Within r2SCAN ΔSCF on r2SCAN+rVV10 geometries, an O atom (in C6H18N3O3Zr; bonded to O and C; accepting an H bond from O) of the adsorbed product of the step O-Zr(NMe2)3* + O3 → O-Zr(NMe2)2(NMeCH2-OOOH)* (earlier: Zr(NMe2)4 binds at O-H and loses NMe2 as HNMe2) on α-cristobalite SiO2(101) with 4.9 single silanols per nm² (coverage 0.61 per nm²) (remark: not checked against measurements; the product may have lower forms; less sure, as electrons probably drifted into a level that the hole pulls down) is found to have an O 1s core-electron binding energy shift (ΔCEBE) relative to O bound to O in an isolated O<sub>3</sub> molecule of -2.95 eV and a final-state contribution to the O 1s core-level shift relative to O bonded to O in gas-phase O<sub>3</sub> of -2.19 eV.
A complex of the Li interstitial and a Mg-on-Hf substitution (Li<sub>i</sub>–Mg<sub>Hf</sub>) in monoclinic hafnium(IV) oxide (charge -1, atom: O with 1 Li at 2.02 Å, 2 Hf at 2.03 to 2.11 Å and 1 Mg at 2.17 Å, 2.0 Å from the defect) was studied in HSE06 ΔSCF on r2SCAN geometries (remark: such values missed their lab check), where its O 1s core-level shift relative to the same site in the perfect crystal equals -0.64 eV and its O 1s binding energy minus its site-averaged value in the defect-free lattice equals -0.90 eV.